{"compound": "SiH2Cl2 on an otherwise clean Ir(111) surface", "system": "coverage 0.98 per nm², reacted: split into SiCl2 (on Ir) and 2 × H (on Ir), 2 Si-H bonds opened", "method": "rev-vdW-DF2", "shortest bond from adsorbate Si to surface Ir [Å]": 2.31}